DFT results

| Crystal | Symmetry | Case | Functional | Result |
|---|---|---|---|---|
| Nb$_3$CAs | Cmcm, orthorhombic | - | r²SCAN | B$_0$ 205 GPa |
| Fe$_2$CoPd$_9$ | P4/mmm, tetragonal | sheared by +4.5% between the [001] and [100] axes | GGA-PBEsol | net magnetic moment μ 0.97 Bohr magnetons per atom |